Q: What does vdW-DF give for the point defect N_B in YRh3B2 (P6/mmm, No. 191) (substituted fraction x = 1/12)?
A: The average DOS within approximately ±0.4 eV of the Fermi level is 0.389 states/eV per atom.